Al₅CoFe₄ (space group P4/mmm, no. 123), spin-unpolarized
functional: r2SCAN meta-GGA
cell volume per atom: 11.4 Å³ per atom

InZnAgSe₃ (space group Cm, no. 8)
functional: r2SCAN+rVV10
cell volume per atom: 25.8 Å³ per atom